With RPBE, we obtain for Ti solute atom at the [11̄0]-axis Σ3 symmetric tilt CSL boundary on the (111) plane of bcc W (1 solute atom per 0.70 nm²) (remark: the same calculation in r2SCAN missed its lab check) a segregation energy from a substitutional site in bulk W (negative if bound) (most stable site) of 0.10 eV.